Task: estimate the rev-vdW-DF2 result for SiH<sub>3</sub>Cl/RhSi(011) (MnP-type, b < a < c setting, Si-terminated) with 10.1 F/nm² preadsorbed (lateral cell area: 1.58 nm²) (remark: the surface itself rearranges; the layer rearranges into a lower form than its reference; an adsorbed state may be short-lived; the layer has a lower arrangement that the search missed; may include a further rebuilding of the surface).
Answer: shortest adsorbate-to-substrate Cl–Rh bond distance 2.72 angstrom, d_Si–H of the adsorbed species 1.48 angstrom and d_Si–Cl of the adsorbed species 2.13 angstrom

Task: estimate the ωB97X-D3(BJ) result for the gas-phase silylation Ni(dmap)2 + Si2H6 → Ni(SiH3)(dmap) + SiH3OCH(CH2N(CH3)2)(CH3) (dmap: 1-dimethylamino-2-propoxide).
Answer: S(products) − S(reactants) at 298 K and 1 bar 75.8 J/(mol K) and zero-point energy correction to the reaction enthalpy -1.2 kJ mol⁻¹

Q: What does LC-ωPBE-D3(BJ)/SMD//B3LYP-D4 with no outer waters give for the aqueous conversion of [Ce(C2O4)3(H2O)2]³⁻ (distorted dodecahedral, doublet, ligand bound by 6 carboxyl O) to [Ce(C2O4)3(H2O)3]³⁻ (capped square antiprismatic, doublet, ligand bound by 6 carboxyl O) (balanced by liquid water; ligand, in any protonation state: oxalate) (remark: not checked against measurements)?
A: The standard Gibbs energy change (ΔG°, 25 °C) is 22.2 kJ mol⁻¹.

Task: estimate the r2SCAN+rVV10 result for the reaction La-O + NH3 → La-NH2 + H-O of one molecule with one La-O bond in La<sub>2</sub>O<sub>3</sub> in non-crystalline form (at one 2.46 Å bond picked as typical, with the attacked La bonded to 7 O, and the leaving O to 4 La at angles of 104°, 106° and 135° to the bond, with the molecule beside it, before it reacts) (remark: a learned potential made the glass; other bonds change too).
Answer: d(La–O) between the attacked and leaving atoms 2.44 angstrom, La–N distance (attacked atom to the molecule's N) 4.49 angstrom, distance d(N–H) between the molecule's N and the H being transferred 1.03 angstrom and O···H distance (leaving atom to transferred atom) 4.84 angstrom

Q: What does PBE0-D3(BJ)/SMD//B3LYP-D4 give for the solution-phase oxidation by HO<sub>2</sub>⁻ of the Si–Si linkage in SiH(SiH<sub>3</sub>)<sub>2</sub>–SiH<sub>3</sub> (a cluster mimicking silicon, with water as solvent) (no additional explicit water molecules, 1 M etchant, stepwise oxidation) (remark: this method missed its lab check; the change with temperature is unreliable; with so few waters the barrier may be far off)?
A: The log10 of the reaction rate per bond in 1/s from the Eyring equation at 80 °C with 1 M etchant is 8.0.

Task: estimate the r2SCAN+rVV10 result for the band of the symmetric N-C stretch of CH3 bonded to N (mixed with the rock of CH3 bonded to N; Si-N stretch of N bonded to two C and Si; the higher in wavenumber of 2 such; one mode per cell) at the reacting site after the step O-H* + SiMe2(NMe2)2 → O-SiMe(NMe2)2* + CH4 on hydroxylated α-cristobalite SiO<sub>2</sub>(101) (single silanols, 4.9 OH/nm²) (A<sub>cell</sub> = 1.6 nm²) (remark: not checked against measurements; the product may have lower forms).
Answer: surface-normal component of the infrared intensity per cell 53 km/mol

Task: estimate the harmonic transition-state theory on optB88-vdW//rev-vdW-DF2 result for the reaction MoHCp(CO)3* → MoH(cyclo[CCHCHCHCH])(CO)3* + H* on Mo(110) precovered with 1.7 (Cp) per nm² (lateral cell area: 1.75 nm²) (remark: the same calculation in rev-vdW-DF2 missed its lab check on clean surfaces' barriers; the barrier may be too high, as the path starts above the reactants' lowest state; may be too fast, as any rise to the separated fragments isn't counted).
Answer: log10(s<sub>r</sub>) at 300 °C, with s<sub>r</sub> the reactive sticking coefficient without blocking by the layer 0.0

Q: What does HSE06 on r2SCAN geometries give for an O atom (bonded to 2 In and 1 Ga; 2.39 Å from the defect) at interstitial H (charge -1; as a hydroxyl; nearest metals In at 2.5 Å, In at 2.6 Å, In at 2.6 Å, Ga at 2.7 Å and Zn at 3.0 Å) in amorphous phase of In-Ga-Zn-O with 5:1:3 cation stoichiometry (remark: such values missed their lab check; a learned potential made the glass; it may ionize in a larger cell; metals trap two of the electrons, and in HSE06 such forms are almost never as stable as charge +1)?
A: The C_Q(¹⁷O) is 5.66 MHz.

Task: estimate the HSE06 result for Ag<sub>Si</sub> in zincblende SiGe (F-43m) (ordered alloy, total magnetic moment 1 μB for q = 0 and 2 μB for q = -1) (remark: the spin is unsure; such values missed their lab check).
Answer: Franck–Condon shift d<sub>FC</sub> in charge state 0, from the geometry of charge state -1 0.08 eV, Huang–Rhys factor for lattice relaxation after the charge-state change -1 → 0, evaluated in charge state 0 5.9, accepting-mode phonon energy ħΩ for charge state 0, along the 0/-1 configuration coordinate 14 meV, Franck–Condon shift d<sub>FC</sub> in charge state -1, from the geometry of charge state 0 0.09 eV, Huang–Rhys factor for lattice relaxation after the charge-state change 0 → -1, evaluated in charge state -1 6.0 and accepting-mode phonon energy ħΩ for charge state -1, along the 0/-1 configuration coordinate 15 meV

Q: What does r2SCAN give for a W<sub>Hf</sub>-Y<sub>Hf</sub> pair in HfZrO<sub>4</sub> (hafnium zirconate) (Pc) (polar orthorhombic, layer-by-layer Hf/Zr ordering on (001), defect charge +1)?
A: The Bader charge of one O atom 4.0 Å from the defect center is -1.34 e.

Task: estimate the HSE06 result for V_O near the interface of orthorhombic HfO<sub>2</sub> with its (100) face on amorphous SiO<sub>2</sub> (orthorhombic HfO<sub>2</sub>, 3.0 Å from interface 2, Hf CN = 4) (remark: one site in one model).
Answer: net spin magnetic moment in charge state 0 0.00 μ_B and d(Hf–Hf), shortest across the vacancy in the 0 charge state 3.36 angstrom

Q: What does LAK on r2SCAN geometries give for an O atom (bonded to 1 In and 2 Zn; 2.74 Å from the defect) at interstitial H (charge +1; as a hydroxyl; nearest metals Zn at 2.4 Å, Zn at 2.5 Å, Zn at 2.6 Å, Ga at 2.9 Å and Zn at 3.2 Å) in amorphous In-Ga-Zn oxide (In:Ga:Zn = 2:1:3) (remark: such values missed their lab check; a learned potential made the glass; includes a lasting rearrangement of the glass)?
A: The C_Q(¹⁷O) is 3.28 MHz.

Task: estimate the r2SCAN on HSE06 geometries result for a Si<sub>Al</sub>-Zr<sub>Al</sub> pair in α-aluminium oxide (q = -1, S = 1/2, approximately C1 symmetry) (remark: this charge is never the stable one).
Answer: N↑ − N↓ summed over all Al atoms 0.06 electrons, N↑ − N↓ summed over all O atoms 0.30 electrons, N↑ − N↓ summed over all Si atoms 0.02 electrons and N↑ − N↓ summed over all Zr atoms 0.61 electrons

Q: What does r2SCAN with a full core hole give for an O atom (of a hydroxyl; neighbours Zn at 2.00 Å (which has 4 O), In at 2.26 Å (5 O), In at 2.40 Å (5 O); H at 0.983 Å; 0.98 Å from the defect) at interstitial H (charge +1; as a hydroxyl; nearest metals Zn at 2.6 Å, In at 2.7 Å, In at 3.0 Å, In at 3.0 Å and In at 3.0 Å) in amorphous phase of In-Ga-Zn-O with 2:1:1 cation stoichiometry (remark: such values missed their lab check; a learned potential made the glass; includes a lasting rearrangement of the glass)?
A: The ΔE<sub>onset</sub> (O K-edge XAS, relative to the same atom without the defect) is 1.82 eV and the E<sub>centroid</sub>(with defect) − E<sub>centroid</sub>(without defect) for the same atom's O K-edge absorption is 1.18 eV.

Q: What does HSE06 give for F-decorated O vacancy near the interface of amorphous SiO<sub>2</sub> on amorphous InGaZnO<sub>4</sub> (0.1 Å into the a-SiO<sub>2</sub> from interface 2) (remark: one site in one model; a nearby site is lower; a lower state of another sort isn't counted; not checked against measurements)?
A: The E<sub>reaction</sub> (passivation, F<sub>2</sub> reservoir) at E<sub>F</sub> = E<sub>midgap</sub> of amorphous InGaZnO<sub>4</sub>, negative for exothermic is -4.82 eV and the reaction energy of passivation by HF with release of 1/2 H<sub>2</sub>, Fermi level at midgap of amorphous InGaZnO<sub>4</sub> (negative = exothermic) is -1.92 eV.

Task: estimate the r2SCAN-D4/SMD//B3LYP-D4 result for hydrolysis of the Ge–O bond in the SiGe cluster model Ge(SiH<sub>3</sub>)<sub>3</sub>-OH by H2O in aqueous solution (+3 explicit H2O, pure H2O, direct, no adduct) (remark: this method missed its lab check).
Answer: activation free energy at 25 °C (largest rise from the reactants or any earlier minimum) 98.3 kJ mol⁻¹ and log10 of the reaction rate per bond in 1/s from the Eyring equation for pure water at 25 °C -4.4

Q: What does r2SCAN+rVV10//rev-vdW-DF2 give for the reaction CH2CH(O)CCH* → CHCCH(CH)O* + H* on Rh(100) (remark: not checked against measurements)?
A: The surface reaction energy ΔE, each adsorbate in its own cell is -0.08 eV.

Task: estimate the HSE06 result for V_Si near the SiO<sub>2</sub>/Si<sub>0.75</sub>Ge<sub>0.25</sub>(001) interface (Si<sub>0.75</sub>Ge<sub>0.25</sub> pseudomorphic to Si) (z = 7.8 Å into Si<sub>0.75</sub>Ge<sub>0.25</sub>, with z = 0 at interface 1, site surrounded by 1 Ge and 3 Si nearest neighbours) (remark: one site in one model).
Answer: net spin magnetic moment in charge state 0 0.00 μ_B and smallest Si-Ge spacing across the vacancy for defect charge 0 2.73 angstrom

Task: estimate the r2SCAN-D4/SMD//B3LYP-D4 with no outer waters result for the aqueous conversion of [Ni(CH2N5)2(OH)(H2O)3]⁻ (octahedral, triplet, ligand bound by 2 ring N) to [Ni(CH2N5)2(OH)(H2O)2]⁻ (square pyramidal, triplet, ligand bound by 2 ring N) (balanced by liquid water; ligand, in any protonation state: 5-aminotetrazolate) (remark: not checked against measurements; a species may have a lower form).
Answer: standard Gibbs energy change (ΔG°, 25 °C) 2.1 kJ mol⁻¹

Q: What does binary-encounter-Bethe (BEB) theory on G0W0 levels//ωB97X-D3(BJ) give for gaseous GaMeI (name: iodo(methyl)gallium) (remark: not checked against measurements)?
A: The electron energy at which the ionization cross section peaks is 60 eV.

Q: What does r2SCAN+rVV10//rev-vdW-DF2 give for CHC* → C2* + H* on the Al-terminated Ni<sub>2</sub>Al<sub>3</sub>(10-11) surface (remark: not checked against measurements)?
A: The surface reaction energy ΔE, each adsorbate in its own cell is 0.42 eV.

Task: estimate the r2SCAN+rVV10 result for regular Al-O bond near the a-Al<sub>2</sub>O<sub>3</sub>/a-SiO<sub>2</sub> interface (0.1 Å into the amorphous Al2O3 from interface 2, total charge 0, reaction: Al-O + H2 → Al-H + H-O) (remark: one path at one site in one model; the bonds that change differ from those named; not checked against measurements).
Answer: energy of reaction (final minus initial state) 0.89 eV

Q: What does LDA give for Hf<sub>0.5</sub>Zr<sub>0.5</sub>O<sub>2</sub>, polar orthorhombic Pca21 structure, O sublattice 1.56% vacant with no charge compensation (polar-phase (111) in-plane lattice, ε<sub>∥</sub> = +2%, this phase in its lowest-energy epitaxial orientation, single quasirandom Hf<sub>16</sub>Zr<sub>16</sub>O<sub>63</sub> supercell) (remark: not checked against measurements)?
A: The calculated band-gap energy (counting any defect levels) is 1.42 eV.

Q: What does r2SCAN give for a Ta<sub>Zr</sub>-H<sub>i</sub> pair in baddeleyite (zirconium oxide) (charge -1, C1 symmetry, atom: the defect's H, with 1 Ta, 3 O and 1 Zr as neighbours)?
A: The highest local vibrational mode (LVM) frequency with only this atom allowed to move is 1723 cm-1, the Einstein-oscillator wavenumber ν̃_E for one atom vibrating along its second-stiffest axis in an otherwise rigid lattice is 1241 cm-1 and the Einstein wavenumber along the softest principal axis (all other atoms fixed) is 935 cm-1.